Computed values

* 5-layer stack of BN in Ab Ca Ab Ca Ac stacking, registry given bottom first, anions in caps: rev-vdW-DF2 with spin-orbit coupling (remark: not checked against measurements) ΔV (electrostatic potential averaged over atomic sites, layer 2 − layer 1, counted from the bottom) -103.0 mV, ΔV (electrostatic potential averaged over atomic sites, layer 3 − layer 2, counted from the bottom) 131.9 mV, ΔV (electrostatic potential averaged over atomic sites, layer 4 − layer 3, counted from the bottom) -133.9 mV, ΔV (electrostatic potential averaged over atomic sites, layer 5 − layer 4, counted from the bottom) -30.8 mV
* gas-phase reaction Ga(iBu)Cl2 → GaCl2 + iBu: a collision-limit estimate on ωB97M-V//PBE0-D3(BJ) (remark: not checked against measurements) log₁₀ of the upper-bound high-pressure-limit rate coefficient in s⁻¹ at 200 °C -13.6, log₁₀ of the upper-bound high-pressure-limit rate coefficient in s⁻¹ at 300 °C -7.7, log₁₀ of the upper-bound high-pressure-limit rate coefficient in s⁻¹ at 400 °C -3.6
* gas-phase reaction Co(MeCp)(C4H6) → Co(C4H6) + MeCp, C4H6: butadiene: PBE0-D3(BJ) shortest Co-C bond length to the leaving ligand in the reactant 2.030 Å, longest Co-C bond length to the leaving ligand in the reactant 2.085 Å, total Wiberg-Mayer bond index to the leaving ligand 1.22, net Bader charge on the leaving group in the reactant -0.29 e, D$_e$ to unrelaxed fragments 444 kJ mol⁻¹
* otherwise clean Ge(001)-2×1, strained by +1.5% in its plane, reaction SiH2* → SiH* + H* (decomposition of an adsorbed fragment; the group's H moves to a surface Ge atom that is two bonds from its site) bridging the two atoms of one dimer (Ge and Ge), 2.64 nm² cell: r²SCAN+rVV10 new H-Ge bond length in the product 1.54 Å
* Li + Tc system (two neutral atoms in free space), lowest-energy state found, μ > 0 for Tc(δ+) polarity: scalar-relativistic r²SCAN μ(R = 0.35 Å) 1.02 D, μ(R = 0.4 Å) 1.09 D, μ(R = 0.45 Å) 1.92 D, μ(R = 0.5 Å) 2.19 D, μ(R = 0.6 Å) 2.62 D, μ(R = 0.7 Å) 2.82 D
* Cu_i in amorphous Ni$_{50}$Ta$_{50}$, inserted into the largest voids, then relaxed, average over sites: PBEsol on r²SCAN geometries (remark: not checked against measurements; a learned potential made the glass; other atoms move most in some hops) saddle-point energy of the lowest-barrier hop relative to bulk Cu 2.21 eV
* Cu$_3$Sn [No. 194]: PBEsol + Boltzmann transport (remark: the same calculation in r2SCAN missed its lab check) ρ$_{ph}$ along the a axis at 673 K 17.0 uOhm cm, electrical resistivity due to phonon scattering at 673 K, current along c 14.3 uOhm cm, orientationally averaged phonon-limited resistivity at 673 K 16.0 uOhm cm
* amorphous In-Ga-Zn oxide (In:Ga:Zn = 4:2:3), O atom (bonded to 3 In and 1 Zn; 3.93 Å from the defect) at interstitial H (charge +1; as a hydroxyl; nearest metals Ga at 2.4 Å, In at 2.7 Å, Ga at 2.8 Å, In at 2.8 Å and In at 2.8 Å): HSE06 on r²SCAN geometries (remark: such values missed their lab check; a learned potential made the glass) ¹⁷O NMR quadrupolar coupling parameter C_Q -2.03 MHz
* initially unpassivated molybdenum (100) surface with sulfur adsorbed to an areal density of 7.6 atoms/nm², removal of one surface atom as Mo(g), simulation cell with a 0.79 nm² cross-section parallel to the surface: rev-vdW-DF2//r²SCAN+rVV10 (remark: not checked against measurements; an upper bound; r2SCAN+rVV10's magnetism here may be an artefact) ΔE$_{rem}$ (minimum over sites found, any ligands supplied by the surface) 6.71 eV
* SiO$_2$ on Si$_{0.75}$Ge$_{0.25}$(001) biaxially strained to the Si lattice constant, Si atom (bonded to 3 O at 1.64 to 1.65 Å and 1 Si at 2.62 Å; 1.3 Å from the defect's centre; 3.1 Å into the amorphous SiO2 from the interface) at an O vacancy (charge 0; 3.0 Å into the amorphous SiO2 from the interface) in a stack: PBEsol ΔSCF on HSE06 geometries (remark: atoms' shifts narrowly missed their lab check; one small model of the interface; the alloy is an ordered stand-in; a final state kept from drawing electrons into an empty level; the frozen core made Si's shifts 12% too large in test molecules) defect-induced shift in the Si 2p binding energy of the same atom -0.60 eV, Si 2p binding-energy shift excluding final-state screening, vs. the same atom with no defect -0.02 eV, contribution of final-state screening to the silicon 2p XPS shift compared with the same atom without the defect -0.58 eV
* amorphous In-Ga-Zn oxide (In:Ga:Zn = 1:2:1), In atom (with a share of the trapped electrons; neighbours O at 2.08, 2.17, 2.34 and 2.34 Å; nearest metal In at 2.73 Å; 3.35 Å from the defect) at an O vacancy holding one H (charge -1; as H on metal; the missing O was bonded to 1 Ga and 3 Zn; nearest metals Zn at 1.7 Å, Zn at 1.8 Å, Zn at 2.3 Å, Ga at 2.8 Å and In at 3.5 Å): r2SCAN meta-GGA (remark: such values missed their lab check, which had only other elements; a learned potential made the glass; metals trap two of the electrons, and in HSE06 such forms are almost never as stable as charge +1) QCC C_Q for In-115 -322 MHz, asymmetry parameter of the nuclear quadrupole interaction 0.46
* reaction RuH2(PF3)4(g) + 1/2 [Al(N(CH3)2)3]2(g) → RuAl(s) + 3/2 HN(CH3)2(g) + 4 PF3(g) + 3/2 CH3NCH2(g) + H2(g): optB88-vdW//rev-vdW-DF2 (remark: this method missed its lab check, putting depositions too far uphill) electronic energy of reaction 4.59 eV, thermodynamic driving force as ΔG of reaction at 200 °C, each gas at 1 bar -0.79 eV, thermodynamic driving force as ΔG of reaction at 300 °C, each gas at 1 bar -1.81 eV, thermodynamic driving force as ΔG of reaction at 400 °C, each gas at 1 bar -2.82 eV
* AlH(CH$_3$)$_2$ + SiCl$_2$ → Al(SiHCl$_2$)(CH$_3$)$_2$ (insertion, gas phase): collision theory for hard spheres 5 Å across (remark: not checked against measurements; no saddle was found, and the real rate may be far lower; may be far slower at low pressure; a second search found a slower path, over a saddle) upper limit to log₁₀ k at 100 °C (high-pressure limit, k in cm³ molecule⁻¹ s⁻¹) -9.4, upper limit to log₁₀ k at 200 °C (high-pressure limit, k in cm³ molecule⁻¹ s⁻¹) -9.4, upper limit to log₁₀ k at 300 °C (high-pressure limit, k in cm³ molecule⁻¹ s⁻¹) -9.3, upper limit to log₁₀ k at 400 °C (high-pressure limit, k in cm³ molecule⁻¹ s⁻¹) -9.3
* gas-phase ion-pair dissociation e⁻ + SiHCl$_2$I → SiHClI⁺ + Cl⁻ + e⁻: B2GP-PLYP-D3(BJ)//ωB97X-D3(BJ) (remark: not checked against measurements) thermochemical threshold at 0 K 8.53 eV
* a-In-Zn-O (cation ratio In:Zn = 2:1), interstitial H (charge 0; as H on metal; nearest metals Zn at 1.7 Å, In at 2.1 Å, Zn at 3.0 Å, Zn at 3.3 Å and In at 3.4 Å): r2SCAN meta-GGA (remark: not checked against measurements; a learned potential made the glass; the structure isn't a minimum in HSE06; this form is never the stable one in HSE06) rms width of the whole ESR spectrum from In, Ga and H hyperfine coupling 28.3 mT, standard deviation of the complete electron paramagnetic resonance line shape from hyperfine coupling to all indium, gallium and hydrogen nuclei but the single largest contributor 14.7 mT, unpaired-spin participation ratio relative to the cell size (about 170 atoms) 0.044
* cyclo[C(CO)CHCHCHCH]* → cyclo[C(C)CHCHCHCH]* + O* on Rh(211): r²SCAN+rVV10//rev-vdW-DF2 (remark: the same calculation in rev-vdW-DF2 missed its lab check; the slab's lower magnetic state isn't used) activation energy (E$_a$) relative to the adsorbed reactant state 0.85 eV, E$_a$,app (from the gas-phase reactant) -3.45 eV
* the reaction CH3N(CH3)CH2CH2NCH3* → CH3NCH2CHN(CH3)CH3* + H* on Ni/Si-terminated NiSi(111): harmonic transition-state theory on optB88-vdW//rev-vdW-DF2 (remark: the same calculation in rev-vdW-DF2 missed its lab check on barriers) log10 k$_{fwd}$ (s⁻¹) at 200 °C -0.7, log10 k$_{fwd}$ (s⁻¹) at 300 °C 1.6, log10 k$_{fwd}$ (s⁻¹) at 400 °C 3.3, log10 k$_b$ (s⁻¹ per site, unit coverages) at 300 °C -2.6
* Hf$_{0.5}$Zr$_{0.5}$O$_2$ (polar orthorhombic Pca2₁) doped with Y on 18.8% of the cation sublattice and charge-balanced by vacancies on 4.69% of O sites, fully relaxed, one Hf$_{13}$Zr$_{13}$Y$_6$O$_{61}$ special quasirandom structure (SQS), single-domain, x_1 along the long axis and x_3 along P, with P referenced to fluorite: DFT-LDA (remark: not checked against measurements; the polar phase is strongly distorted; a more distorted form of the stress-free polar phase is lower; functionals disagree widely) piezoelectric coefficient d$_{33}$ -2.1 pm/V, substrate-clamped piezoelectric response d33,f along c -0.29 pm/V
* the reactant complex of the gas-phase abstraction RhCl3 + SiH3 → RhCl2 + SiH3Cl, doublet: PBE0-D3(BJ)//ωB97X-D3(BJ) (remark: not checked against measurements; a ground state's spin is unsure) enthalpy relative to the separated reactants at 298 K -273.2 kJ mol⁻¹
* PbF$_2$ (β polymorph), (111) surface, reaction Pb* + 2 F* + CH4(g) → Pb vacancy + PbF(CH3)(g) + HF(g) at a top Pb atom (originally bonded to 7 F), simulation cell with a 1.35 nm² cross-section parallel to the surface: ωB97M-V//r²SCAN+rVV10 (remark: r2SCAN+rVV10 missed its lab check on which materials etch; the vacancy's form may be peculiar to r2SCAN+rVV10) overall reaction energy per removed atom 4.39 eV
* gas-phase ion-pair formation e⁻ + OMCTS → C7H21O4Si4⁺ (SMILES C[Si]1O[Si](C)(C)O[Si](C)(C)O[Si](C)(C)O1) + CH3⁻ + e⁻, parent molecule: octamethylcyclotetrasiloxane: PBE0-D3(BJ)//ωB97X-D3(BJ) (remark: not checked against measurements) thermochemical threshold at 0 K 9.60 eV
* CH$_3$CC* on Al-terminated Al$_3$Ti(110): rev-vdW-DF2 minimum bond length from adsorbed-species carbon to surface aluminum 2.02 Å, minimum bond length from adsorbed-species carbon to surface titanium 2.08 Å, maximum C–C bond distance in the adsorbate 1.52 Å, longest intra-adsorbate C-H bond length 1.11 Å
* organosilicate glass (SiCOH) with CH2 as a quarter of its bridges (modelled as Si32C16O48H32), reaction Si-O + HCl → Si-Cl + H-O of one molecule with one Si-O bond, at one 1.63 Å bond picked for a low transition state, with the attacked Si bonded to 3 O and 1 C, and the leaving O to 2 Si at an angle of 130° to the bond: r²SCAN+rVV10 (remark: barely checked against measurements; the glass is a bond-switching model; probably about 0.2 eV too low, to judge by coupled cluster on molecules; the attacked bond doesn't fully break) saddle-point energy (isolated molecule + pristine glass taken as zero) 0.83 eV, ΔE‡ relative to the molecule's lowest minimum beside the bond 1.31 eV
* SiHOC(CH$_3$)(CHC(CH$_3$)(O))* → acac* + SiH* on Ru(10-11), acac: acetylacetonate: r²SCAN+rVV10//rev-vdW-DF2 (remark: the same calculation in rev-vdW-DF2 missed its lab check) activation energy (E$_a$) relative to the adsorbed reactant state 0.36 eV